DFT results

Compound, Symmetry, Method, Remark, Mixing energy relative to PdO and NiO in the P42/mmc structure [meV per atom]
tetragonal NiPdO₂, "I4₁22, #98", r²SCAN+rVV10, doubtful: it includes the strain energy of another functional's geometry, 24.95